Calculated properties

tellurium disulfide in C2 was studied in HSE06+D3, where its calculated band gap equals 2.2 eV.